Computed values

r2SCAN molecular dynamics gives one impact of a neutral 14.3 eV Xe atom on bare Pt(111) slab (impact at 45° to the surface normal on a slab at 0 K, incoming line at perpendicular distances of 0.44 and 1.89 Å from two uppermost Pt atoms) (remark: not checked against measurements; one trajectory, not a mean) a kinetic energy of the reflected Xe of 5.37 eV, a share of its energy that the reflected Xe keeps of 37.5 %, an exit angle of the reflected Xe (from the normal) of 42 degrees and a scattering angle of the reflected Xe (from its incident direction) of 95 degrees.